isolated slab with 10 metal-atom layers built from bulk P21/c ZrO₂ in the (1̄11) orientation, bare / r2SCAN+rVV10 (remark: not checked against measurements) / surface energy γ (mean of both faces): 1.36 J/m^2 / E − E(bulk monoclinic P21/c): 188.4 meV per cation / magnitude of the vacuum potential step across the slab: 0.00 eV
isolated slab with 7 metal-atom layers built from bulk P21/c HfO₂ in the (1̄01) orientation, bare / LDA on r2SCAN+rVV10 geometries (remark: not checked against measurements) / surface energy γ (mean of both faces): 1.71 J/m^2 / E − E(bulk monoclinic P21/c): 529.1 meV per cation / magnitude of the vacuum potential step across the slab: 0.00 eV
12-cation-layer α-Al₂O₃(101̄0) slab (corundum, R3̄c) in vacuum, indexed on a 4.8 × 4.8 × 13.0 Å cell, with 6 HF taken up on each face per 62 Å² cell / PBEsol on r2SCAN+rVV10 geometries (remark: not checked against measurements) / surface energy γ (mean of both faces, relative to the crystal and free HF at 0 K): -1.02 J/m^2 / ΔE vs. bulk α phase (R3̄c) + free HF at 0 K: -162.9 meV per cation / mean HF uptake energy per molecule, relative to the adsorbate-free film (negative if downhill): -2.122 eV
a free-standing (010) film of 6 cation layers cut from polar orthorhombic (Pca21) Hf0.5Zr0.5O2, polar axis c, Hf and Zr in alternate planes, 2×1 cell, bare / HSE06 on r2SCAN+rVV10 geometries (remark: not checked against measurements) / surface energy γ (mean of both faces): 1.60 J/m^2 / E − E(bulk monoclinic P21/c): 508.1 meV per cation / energy of the parent bulk crystal relative to the bulk monoclinic (P21/c) phase: 66.5 meV per cation / magnitude of the vacuum potential step across the slab: 0.00 eV